copper silver sulfide [Cmcm, orthorhombic], neutral S antisite on the Ag site, 24-atom supercell, elemental reference states by r2SCAN -> formation energy 0.9 eV
SiGe$_{2}$N$_{4}$ [P2$_{1}$/m, monoclinic], neutral missing Si atom, 28-atom supercell, elemental reference states by SevenNet-l3i5 (machine-learned potential) -> formation energy 11.1 eV
BaPt$_{2}$S$_{3}$ [P4$_{1}$2$_{1}$2, tetragonal], neutral missing Pt atom, 24-atom supercell, elemental reference states by SevenNet-l3i5+D3(BJ) (machine-learned potential) -> formation energy 1.5 eV
CuAlCr$_{4}$S$_{8}$ [F-43m, cubic], neutral missing S atom (next to 1 Al and 3 Cr), 28-atom supercell, elemental reference states by PET-OMat-S (machine-learned potential) -> formation energy 3.4 eV
chalcopyrite zinc silicon diarsenide [I-42d, tetragonal], neutral missing As atom, 32-atom supercell, elemental reference states by SevenNet-0 (machine-learned potential) -> formation energy 2.2 eV
La$_{2}$LuScO$_{6}$ [Pm, monoclinic], neutral missing O atom (site 4 of 6), 30-atom supercell, elemental reference states by PBEsol -> formation energy 6.2 eV
Ta$_{5}$AuS [F-43m, cubic], neutral missing S atom, 28-atom supercell, elemental reference states by PBE -> formation energy 3.0 eV
PbCdSSe [R3m, rhombohedral], neutral missing S atom, 28-atom supercell, elemental reference states by PET-MAD-S 1.6 (machine-learned potential) (remark: doubtful: it includes the strain energy of another functional's geometry) -> formation energy 2.9 eV
rock-salt rubidium hydride [Fm-3m, cubic], neutral missing H atom, in the hydrogen-rich limit, using a cell of 32 atoms by MACE-MPA-0 (machine-learned potential) -> formation energy 0.7 eV
GeSi2C2Sn [I-4m2], neutral Ge vacancy, 54-atom cell, from the pure elements by MACE-MPA-0 (machine-learned potential) (remark: doubtful: it relaxed to a cell whose proportions differ from the given one's by over 8%) -> formation energy -0.1 eV
CrAu$_{7}$ [Fm-3m, cubic], neutral Au antisite on the Cr site, in the chromium-rich limit, using a cell of 32 atoms by MACE-MPA-0 (machine-learned potential) -> formation energy -0.6 eV
HfZr$_{3}$O$_{8}$ [P1, triclinic], neutral missing Zr atom (site 3 of 3), 36-atom supercell, elemental reference states by PBE -> formation energy 16.1 eV